Calculations on BeCN2 (I-42d, No. 122) with DFT (r2SCAN) yield an average volume per atom of 9.4 A^3/atom.

Calculations on Al2As5B2Ga (R3m, No. 160) with MACE-MPA-0 (machine-learned potential) yield a wavenumber of the lowest-lying optical phonon at the Brillouin zone centre (negative if imaginary) of 45.97 cm⁻¹.

With SevenNet-l3i5 (machine-learned potential), we obtain for RbZn2BO3Br2 (R32) (remark: without LO-TO splitting) a top zone-centre optical mode of 1206 cm⁻¹.

Calculations on Rb2NaAgTiSe4 (C222) (at 8 GPa) with PBEsol+DMFT yield a maximum PM-phase persistent d-shell moment of 0.062 Bohr magnetons and a largest unscreened (instantaneous) d-shell local moment of 1.523 Bohr magnetons.

Calculations on Se4SnZn2 (I-4, No. 82) (under 6 GPa pressure) with hybrid DFT (HSE06) yield a calculated bandgap of 1.87 eV.

With DFT (r2SCAN), we obtain for AlZr4InC2 (P-6m2) a density of states within about 0.2 eV of the Fermi energy of 0.286 states/eV per atom.

With PET-OMAD-S (machine-learned potential), we obtain for InPd4SnZn2 (P4/mmm, No. 123) a G_Hill of 30.12 GPa, a Hill-averaged Young's modulus of 84.28 GPa, a second-order elastic constant C11 of 201.6 GPa, a second-order elastic constant C12 of 84.11 GPa, a second-order elastic constant C13 of 132.4 GPa and a second-order elastic constant C33 of 153.2 GPa.

With GFN1-xTB (tight binding), we obtain for ordered Al0.5Ga0.5P0.5As0.25Sb0.25 (Pmm2, No. 25) an average volume per atom of 23.1 A^3/atom.

Calculations on AgHfO5V (C2/c, No. 15) with DFT (r2SCAN) (remark: doubtful: it relaxed to a cell whose proportions differ from the given one's by over 8%) yield an average volume per atom of 14.2 A^3/atom.

Calculations on LaSiZn (I41md, No. 109) with rVV10 yield a formation enthalpy of -0.59 eV atom⁻¹.

Calculations on Cu3Ni2 (R-3m, No. 166) with DFT (r2SCAN) yield a net spin moment of 0.12 μB per atom.

Calculations on Bi6CaIn3Sr2 (C2/m, No. 12) (sheared by +4.5% between the [001] and [010] axes) with hybrid DFT (HSE06) yield a calculated bandgap of 0.00 eV.

Calculations on ordered CaAl0.5Ga0.5SbO5 (C2, No. 5) with DFT (PBEsol) yield an ε(0) of 13.3.

With SevenNet-l3i5 (machine-learned potential), we obtain for CdNi2Zr (P4/mmm, No. 123) a second-order elastic constant C44 of 37.64 GPa, a polycrystalline Poisson's ratio ν (Hill average) of 0.375, a longitudinal sound velocity vl (polycrystalline) of 4.360 km/s, an isotropic aggregate VS of 1.951 km/s and a Debye temperature from elastic constants of 259.5 K.

Calculations on Br5N2P (P1, No. 1) with HSE06+D3(BJ) yield a wavenumber of the lowest-lying optical phonon at the Brillouin zone centre (negative if imaginary) of 19.55 cm⁻¹.

With DFT (r2SCAN), we obtain for In2Al2P3Bi (Amm2) a density of 4.739 g/cm3, a nearest-neighbor distance averaged over all atoms of 2.482 Å, an a-axis length of 4.179 Å, a unit-cell parameter b of 8.290 Å, a lattice parameter c of 11.84 Å and an average Bi-site bond length (4 nearest neighbors) of 2.700 Å.